Simulation summary

## polar o-phase (Pca21) ZrO₂ (100) film with 6 layers of metal ions and vacuum on both sides, polar axis c, bare
HSE06 on r2SCAN+rVV10 geometries results
remark: not checked against measurements; it may have no barrier to the lower form; only metastable
surface energy (mean of both faces): 1.37 J/m²
energy relative to the bulk monoclinic (P21/c) phase: 430.4 meV per cation
magnitude of the difference between its faces' vacuum levels: 0.00 eV

## hydroxylated monoclinic HfO2(-111), with 2.3 terminal OH, 2.3 bridging OH and 2.3 H2O per nm², surface O atom (bonded to Hf, and to C of the adsorbate; accepting an H bond from O; 0.2 Å above the adsorbate-free surface's top heavy atom) beside reacted hexafluorobutadiene (split into F (on Hf) and C4F5 (on O)), coverage 0.76 per nm²
r2SCAN on r2SCAN+rVV10 geometries results
remark: other products may be lower
Bader charge of O (ground state): -1.27 e
Bader charge of O (with the core hole, counting its charge): -0.74 e

## amorphous InZnO_x (In/Zn = 1/5), Zn atom (bonded to 3 O at 1.86 to 1.94 Å), defect-free, quenched sample 6
DFT-r2SCAN results
remark: such values missed their lab check; a learned potential made the glass
quadrupole coupling C_Q of ⁶⁷Zn: 50.7 MHz
field-gradient asymmetry η: 0.55

## bare Co(0001), surface Co atom (bonded to 9 Co, and to F of the adsorbate; level with the adsorbate-free surface's top heavy atom; one of 6 alike) beside the adsorbed product of the step WF5* → WF4* + F* (earlier: WF6 dissociates at its bond to F), coverage 1.19 per nm²
r2SCAN ΔSCF on r2SCAN+rVV10 geometries results
remark: its lab check passed, but had no case like this; its calibration, in a metal, may not carry over; the product may have lower forms; about the mean of a spin-split line
core-level Co 2p3/2 binding energy (from the Fermi level, calibrated to one measured line): 778.32 eV

## an O vacancy with added F near the interface of Al-doped HfO2/SiO2 on Si(001), 0.5 Å into the amorphous SiO2 from interface 2, the first interface of SiO2 with HfO2
DFT-HSE06 results
remark: one site in one model; one charge is only metastable; includes a wider rearrangement of the stack; this method missed its lab check
transition level above valence band of Si (+1/0): 2.08 eV

## Mo diffusion along the coincidence interface of Ru(0001) with Si-terminated 3C-SiC(111), matched at 4:3 surface cells, rotated by 30°, SiC strained by 1.4% and 1.4%
DFT-PBEsol results
remark: the same calculation in r2SCAN missed its lab check; an idealized interface
energy of the substitutional Mo above the most stable state of Mo there: 0.00 eV
energy of the pair of substitutional Mo and a vacancy on Ru sites above the most stable state of Mo there: 2.15 eV

## inward transport of atomic phosphorus at the PtSi (011) facet terminated by silicon, axes b < a < c, 1.3 P atoms/nm², from its most stable site on the surface to that up to 2.37 Å deep
RPBE + harmonic transition-state theory on rescaled rev-vdW-DF2 geometries and vibrations results
remark: not checked against measurements; the saddle leads to a state with a displaced host atom
log10 of the rate constant in s⁻¹ (200 °C): -17.5
log10 of the rate constant in s⁻¹ (300 °C): -12.3
log10 of the rate constant in s⁻¹ (400 °C): -8.6

## amorphous multicomponent oxide with In, Ga and Zn cations in a mole ratio of 5:1:6, O atom (bonded to 2 In and 1 Zn; 3.96 Å from the defect) at an O vacancy (charge 0; the missing O was bonded to 2 In and 2 Zn; nearest metals In at 1.8 Å, In at 1.9 Å, Zn at 2.0 Å, Zn at 2.6 Å and Ga at 3.7 Å)
DFT-r2SCAN results
remark: not checked against measurements; a learned potential made the glass; with the core hole its sign may differ
initial-state O 1s binding-energy shift (relative to its element's mean in the defect-free film): -0.05 eV
initial-state O 1s binding-energy shift (relative to the same atom without the defect): -0.11 eV

## Al(CH₂CHCH₂)(CH₃)* dissociation to Al(CH₂CHCH₂)* + CH₃* on Ni₂Al₃(10-11)-Al
rev-vdW-DF2 results
remark: the barrier may be too low, as DFT didn't follow the whole path
Al-C distance in the transition state (breaking bond): 2.78 Å
magnitude of the transition state's imaginary frequency (rigid slab): 64 cm-1
zero-point correction to the forward barrier: -0.02 eV

## single Ni adatom at a close-packed step of W(110)
r2SCAN+rVV10 results
remark: this method missed its lab check on metal adatoms; the slab's magnetism may be an artefact
adsorption energy at the step's foot, from the free atom (negative if bound): -5.185 eV

## the aqueous cleavage of the Ge-O bond of Ge(OH)3-OSiH3 (a cluster model of SiGe's oxide) by water, 6 further explicit waters, in pure water, associative path
r2SCAN-D4/SMD//B3LYP-D4 results
remark: this method missed its lab check; the change with temperature is unreliable
log10 of the Eyring rate per bond in s⁻¹ (80 °C, in pure water): 6.1
log10 of the Eyring rate per bond in s⁻¹ (160 °C, in pure water): 5.4

## MoOCl₃(ads) → MoOCl₂(ads) + Cl(ads) on Mo(110) at an O precoverage of 10.7 nm⁻², 1.12 nm² cell
harmonic transition-state theory on RPBE//rev-vdW-DF2 results
remark: the layer has a lower arrangement that the search missed; the layer rearranges into a higher form than its reference, and a lower one may exist; may be too fast, as any rise to the separated fragments isn't counted
log10 of the reaction probability per collision from the gas (300 °C, if the layer doesn't block it): -2.2

## cubic RhAl in Pm-3m, #221, vacancy-assisted Y migration, on Rh's site, paired with a vacancy of Rh
DFT-r2SCAN results
Bader charge of Y (at the transition state): 1.32 e
magnetic moment of Y (at the transition state): 0 μB
relaxation volume (at the transition state): 19.5 Å³
shortest Y-Al distance (at the transition state): 2.76 Å
shortest Y-Rh distance (at the transition state): 2.93 Å

## AlP (F-43m) with S on 1.56% of the P sites (3.8×10²⁰ cm⁻³), periodic array of neutral dopants, at the undoped r2SCAN lattice, no spin-orbit coupling
TASK on r2SCAN geometries results
remark: not checked against measurements
number of free electrons per dopant: 1

## clean GaAs(110) slab, C atom (bonded to O and 2 C; one of 2 alike) of intact adsorbed acetylacetone (enol), coverage 0.74 per nm²
HSE06 ΔSCF on r2SCAN+rVV10 geometries results
remark: not checked against measurements; less sure, as electrons probably drifted into a level that the hole pulls down
core-level C 1s binding-energy shift (relative to C bonded to O and 2 C in gaseous Hacac, C-O 1.25 Å, C-C 1.43 to 1.50 Å): -0.83 eV

## rhombohedral ZnInGaO₄ in R3m, #160, vanadium incorporated on the In sublattice, ordered model, charge +1, 1 unpaired electron, no free-carrier scattering, 1e20 defects/cm³
r2SCAN + T-matrix and Boltzmann transport results
remark: this method missed its lab check on dopants that give free carriers; the defect's scattering is probably a little low; leaves out scattering by the defect's spin or reorientation; the change in the bonds probably reaches beyond the atoms calculated; the real, disordered material conducts heat much less well
lattice thermal conductivity at 300 K (perpendicular to c): 22.5 W/(m K)
lattice thermal conductivity at 300 K (along c): 15.3 W/(m K)

## heterobilayer of SnSSe over SnS₂, stacked AbC BaC, with atomic planes S, Sn, Se from the bottom up in the upper layer, sites lettered from the bottom, anions in capitals, strained to a common lattice
HSE06 on r2SCAN+rVV10 geometries results
remark: not checked against measurements
valence band maximum relative to the vacuum above (at Γ): -6.447 eV
share of the valence band maximum on layer 1 from the bottom: 0.00 %
share of the valence band maximum on layer 2 from the bottom: 100 %
conduction band minimum relative to the vacuum above (at M): -4.825 eV
share of the conduction band minimum on layer 1 from the bottom: 28 %
share of the conduction band minimum on layer 2 from the bottom: 72 %

## amorphous multicomponent oxide with In, Ga and Zn cations in a mole ratio of 4:1:1, In atom (bonded to 6 O; 3.64 Å from the defect) at an O vacancy holding one H (charge -1; as H on metal; the missing O was bonded to 3 In and 1 Zn; nearest metals In at 1.9 Å, Zn at 2.2 Å, In at 2.3 Å, In at 2.5 Å and Ga at 3.2 Å)
DFT-r2SCAN results
remark: not checked against measurements; a learned potential made the glass; it may ionize in a larger cell; metals trap two of the electrons, and in HSE06 such forms are almost never as stable as charge +1; without the cell's charged background, about 0.2 eV higher per unit of positive charge; with the core hole its sign may differ
initial-state In 1s binding-energy shift (relative to its element's mean in the defect-free film): 0.27 eV
initial-state In 1s binding-energy shift (relative to the same atom without the defect): 0.05 eV

## bixbyite In₂O₃ in Ia-3, #206, Fe incorporated on the In sublattice (Fe_In), S6-symmetric In site, charge +1, 4 unpaired electrons, no free-carrier scattering
HSE06 (partly with r2SCAN force constants) + T-matrix and Boltzmann transport results
remark: the same calculation in r2SCAN missed its lab check on dopants that give free carriers; the defect's scattering is probably a little low; leaves out scattering by the defect's spin or reorientation; the change in the bonds probably reaches beyond the atoms calculated
lattice thermal conductivity at 300 K (1e17 defects/cm³): 12.8 W/(m K)
lattice thermal conductivity at 300 K (1e18 defects/cm³): 12.7 W/(m K)
lattice thermal conductivity at 300 K (1e19 defects/cm³): 12.6 W/(m K)
lattice thermal conductivity at 300 K (1e20 defects/cm³): 11.7 W/(m K)
lattice thermal conductivity at 300 K (1e21 defects/cm³): 8.24 W/(m K)

## V_As–O complex near the interface of Al₂O₃ with As-terminated GaAs(001), 0.7 Å into the GaAs from interface 1, the upper As-terminated (001) face of GaAs against Al2O3
DFT-HSE06 results
remark: one site in one model; includes a wider rearrangement of the stack; the defect moves or rebonds away from this site; not checked against measurements
passivation reaction energy (negative if exothermic) exchanging atoms with O2 molecules (Fermi level at mid-gap of GaAs): -4.88 eV
passivation reaction energy (negative if exothermic) from H2O, releasing H2 (Fermi level at mid-gap of GaAs): -2.26 eV

## near-interfacial V_O in an amorphous La₂O₃/SiO₂ bilayer, both layers amorphous, 4.9 Å into the amorphous La2O3 from interface 2, at a site bonded to 4 La
HISS results
remark: one site in one model; the glass itself may hold the carrier; the defect moves or rebonds away from this site; a lower structure may be missing; the same calculation in HSE06 missed its lab check
transition level above valence band of amorphous La2O3 (+2/+1): 4.44 eV

## Sn(CH₃O)₃(CH₃) + CH₃OH → Sn(CH₃O)₄ + CH₄ protolysis transition state in the gas phase, singlet path
ωB97X-D3(BJ) results
H-C distance (forming bond): 1.41 Å
H-C Mayer bond order (forming bond): 0.46

## amorphous multicomponent oxide with In, Ga and Zn cations in a mole ratio of 3:1:1, O atom (bonded to 3 In and 1 Ga; 3.71 Å from the defect) at interstitial H (charge +1; as a hydroxyl; nearest metals In at 2.4 Å, Zn at 2.6 Å, In at 2.6 Å, In at 2.9 Å and Ga at 3.0 Å)
LAK on r2SCAN geometries results
remark: such values missed their lab check; a learned potential made the glass
quadrupole coupling C_Q of ¹⁷O: 1.00 MHz

## NH₃* dissociating to NH₂* + H* on Ir(111) at 2.5 Me-amd/nm², 1.61 nm² cell, Me-amd: N,N'-dimethylacetamidinate
RPBE//rev-vdW-DF2 results
remark: the clean surface's cell may differ in width
energy of the transition state less that on the clean surface, both relative to the gas: 0.26 eV